compound, symmetry, method, result
pyrite-type PtSb2, -, DFT-r2SCAN, quasi-static Q_LSPR (−ε1/ε2) at 633 nm 0.00; reflectivity R(λ = 633 nm) 56 %; luminous transmittance in daylight (10 nm film) 11 %
Mg3ZnO4, Pm-3m, DFT-HSE06, average volume per atom 9.4 Å³/atom
LuO12P3Sr3, "R3c, No. 161", DFT-r2SCAN, ε_inf 2.75; lowest optical phonon frequency at Γ -62 cm^-1; highest zone-centre vibrational frequency including the LO shift 1142 cm^-1
Ca2H7La, "P3m1, No. 156", DFT-r2SCAN, E_f -0.65 eV atom⁻¹
3R-Cl2Zr, -, "Boltzmann transport at a constant relaxation time (r²SCAN's bands fitted to HSE06's, with spin-orbit coupling)", "conductivity effective mass at a hole concentration of 10²⁰ cm⁻³ and 600 K 0.69 m_e; p-type Seebeck coefficient S (CRTA, p = 10²⁰ cm⁻³, T = 600 K) 254 μV/K; n-type power factor anisotropy at 600 K (best-axis peak over worst-axis value at the same doping) 1.1; ratio of the maximum p-type power factor along the best axis to the worst-axis power factor at the same carrier concentration and 600 K 90.2; complexity factor Nv*K* at an electron doping level of 10²⁰ cm⁻³ and T = 600 K 4.5; Fermi surface complexity factor at 600 K for a hole concentration of 10²⁰ cm⁻³ 3.6"
Ag3Pd, "Pm-3m, No. 221", DFT-r2SCAN, E_f -0.07 eV atom⁻¹
AsNaSnTe, "P3m1, No. 156", DFT-r2SCAN, average volume per atom 30.8 Å³/atom
Cs2PbS3, "Cmcm, No. 63", r²SCAN+rVV10, crystallographic density Dx 4.53 g/cm^3; decomposition energy (negative if stable) 90 meV per atom; E_coh per atom 3.23 eV atom⁻¹
FHSr, "P-62m, No. 189", DFT-r2SCAN, E_f -2.41 eV atom⁻¹
PbHgI4, P1, r²SCAN+rVV10, E_nonpolar − E_polar 2.9 meV per atom; polarization switching barrier 2.9 meV per atom
GaNaOSe, "P63/m, No. 176", DFT-r2SCAN, magnetic moment 0.00 μB/atom
LiTlO2, R-3m, DFT-r2SCAN, E_f -1.23 eV atom⁻¹
PdAs6P, Pm-3m, DFT (LDA), E_f 0.01 eV atom⁻¹
Nb2RuB2, P4/mbm, DFT-r2SCAN, average volume per atom 11.9 Å³/atom
RaPt2, Fd-3m, DFT-r2SCAN, theoretical electronic band gap 0.00 eV
orthorhombic perovskite NbO3Sr, -, linear response in PBEsol, λe-ph 0.23